Computed values

## NiCuGe2 (Pmma)
DFT-r2SCAN results
E_f: -0.06 eV per atom

## Rb3LaIrO6 (R-3c)
DFT-PBEsol results
E_f: -1.72 eV per atom

## AlSi4C4N (Pmn2_1)
DFT-r2SCAN results
E_f: -0.54 eV per atom

## Nb5As6 (niobium arsenide) (P6_3/mmc)
DFT-r2SCAN results
E_f: -0.60 eV per atom